Calculated properties

## RhV (space group Cmmm, No. 65), +4.5% biaxial strain in the (100) plane
TM results
D(E) averaged from about 0.2 eV below to about 0.2 eV above EF: 0.712 states/eV per atom
Fermi velocity averaged over the Fermi surface: 2.563 10⁵ m/s
energy difference ΔE with respect to the unstrained lattice: 53.76 meV atom⁻¹
avg. in-plane stress (+ = tension): 14.26 GPa